First-principles data

Crystal & System & Theory & Remark & Δ_rS(298 K, 1 bar) [J/(mol K)] & ZPE contribution to the enthalpy of reaction [kJ/mol] \\
\hline
gas-phase reaction RuO4 + Si(OH)3(Si(OH)3) → RuO2(OSi(OH)3)2 & second reactant: a molecular model of an oxygen vacancy, which is an Si-Si bond; surface modeled: silica & ωB97X-D3(BJ) & - & -168.8 & 9.1 \\
the gas-phase ligand exchange RhCl3 + AlH3 → RhHCl2 + AlH2Cl & - & ωB97X-D3(BJ) & a ground state's spin is unsure & 30.5 & 3.0 \\
TaCl5 + SiH2Cl2 → TaHCl4 + SiHCl3 (gas-phase ligand exchange) & - & ωB97X-D3(BJ) & - & 9.8 & 0.0 \\
the gas-phase oxidative addition Ru(C6H6) + CH3OH → RuH(C6H6)(CH3O) & - & ωB97X-D3(BJ) (ωB97X-V for some structures) & - & -167.6 & 1.3 \\
the gas-phase reaction CH3CH2OH + Si(NH2)(OSiH3)3 → NH3 + Si(OSiH3)3(OCH2CH3) & second reactant: a molecular model of an amino group on oxide; surface modeled: silicon oxynitride & ωB97X-D3(BJ) & - & -33.5 & -0.5 \\
gas-phase reaction C6H5NH2 + cyclo[OSiH2OSiH2OSiH2] → C6H5NHSiH2OSiH2OSiH2OH & second reactant: a molecular model of a siloxane ring of three Si; surface modeled: silica & ωB97X-D3(BJ) & - & -150.2 & 0.8 \\
the gas-phase ligand exchange WF6 + AlH3 → WHF5 + AlH2F & - & ωB97X-D3(BJ) & - & 50.5 & 5.2 \\
gas-phase reaction Hf(CH3O)3Cp + Si(OH)(NH2)3 → Hf(OSi(NH2)3)(CH3O)2Cp + CH3OH & second reactant: a molecular model of a silanol on nitride; surface modeled: silicon nitride & ωB97X-D3(BJ) & - & -38.1 & 1.9 \\
the gas-phase oxidative addition Co(CO)3 + H2O → CoH(OH)(CO)3 & - & ωB97X-D3(BJ) & - & -131.3 & 2.1 \\
gas-phase abstraction reaction of SiH2Cl2 with SiCl3 to give SiH2Cl and SiCl4 & - & ωB97X-D3(BJ) & - & -13.1 & -4.4 \\
gas-phase proton-transfer reaction SiH(CH3)3 + N2H4 → Si(CH3)3(NHNH2) + H2 & - & ωB97X-D3(BJ) & - & -28.1 & -21.4 \\
homogeneous gas reaction ScBr3 + SiCl2 → Sc(SiBrCl2)Br2 (bond insertion) & - & ωB97X-D3(BJ) & the bond is only partly broken in the product & -163.2 & 4.8 \\
gas-phase reaction WCl5 + cyclo[NHSiH2NHSiH2] → W(cyclo[NSiH2NHSiH2])Cl4 + HCl & second reactant: a molecular model of a silazane ring of two Si; surface modeled: silicon nitride & ωB97X-D3(BJ) & a structure keeps a stray imaginary mode & -22.2 & -9.3 \\
the gas-phase oxidative addition Ir(C2H4)Cp + H2 → IrH2(C2H4)Cp & - & ωB97X-D3(BJ) & - & -126.0 & 24.8 \\
gas-phase ligand exchange between TiBr4 and Al(N(CH3)2)3 to form Ti(N(CH3)2)Br3 and Al(N(CH3)2)2Br & - & ωB97X-D3(BJ) & - & 37.6 & 0.7 \\
gas-phase reaction MoH2Cp2 + SiH3OH → MoH(OSiH3)Cp2 + H2 & second reactant: a molecular model of a lone silanol, in its smallest model; surface modeled: silica & ωB97X-D3(BJ) & - & -56.8 & -14.4 \\
gas-phase oxidative addition Rh(C2H4)Cp + Si2H6 → Rh(C2H4)(SiH3)2Cp & - & ωB97X-D3(BJ) & - & -177.7 & 14.6 \\
gas-phase reaction Ru(C2H5)Cp(CO)2 + cyclo[NHSiH2NHSiH2] → Ru(cyclo[NSiH2NHSiH2])Cp(CO)2 + C2H6 & second reactant: a molecular model of a silazane ring of two Si; surface modeled: silicon nitride & ωB97X-D3(BJ) & a structure keeps a stray imaginary mode & -21.9 & -2.0 \\
gas-phase reaction MoOF4 + Si(OOH)(OSiH3)3 → Mo(OOSi(OSiH3)3)(OH)F4 & second reactant: a molecular model of a hydroperoxide; surface modeled: silica & ωB97X-D3(BJ) & - & -198.7 & 3.9 \\
the gas-phase insertion TaBr5 + SiH2 → Ta(SiH2Br)Br4 & - & ωB97X-D3(BJ) & the bond is only partly broken in the product & -157.4 & 17.2 \\
gas-phase reaction WF6 + SiH3NHSiH3 → W(N(SiH3)2)F5 + HF & second reactant: a molecular model of an imide bridge; surface modeled: silicon nitride & ωB97X-D3(BJ) & - & -21.1 & -5.6 \\
reaction Nb(CH3O)5(g) + SiH4(g) → Nb(CH3O)4(SiH3)(g) + CH3OH(g) & - & ωB97X-D3(BJ) & - & 32.4 & 7.6 \\
homogeneous gas reaction AlH(CH3)2 + SiF2 → Al(SiHF2)(CH3)2 (bond insertion) & - & ωB97X-D3(BJ) & - & -147.8 & 11.4 \\
gas-phase reaction Hf(MeCp)2(CH3)2 + SiH3OH → Hf(OSiH3)(MeCp)(CH3)2 + MeCpH & second reactant: a molecular model of a lone silanol, in its smallest model; surface modeled: silica; MeCpH: 1-methylcyclopentadiene & ωB97X-D3(BJ) & - & 59.0 & -7.3 \\